r2SCAN+rVV10 gives the reaction N-H* + SiH3(NiPr2) → N-SiH3* + HNiPr2 (first ligand exchange) on α-cristobalite SiO2(101) with 4.9 NH2 per nm² (1.63 nm² cell) (remark: the surface is metastable, as it has a lower form) a H-N distance at the transition state (a bond that the reaction forms) of 1.19 Å, a Si-N distance at the transition state (a bond that the reaction forms) of 2.26 Å, a N-H distance at the transition state (a bond that the reaction breaks) of 1.41 Å, a Si-N distance at the transition state (a bond that the reaction breaks) of 1.86 Å and a lower bound on the transition state's imaginary frequency of 857 cm-1.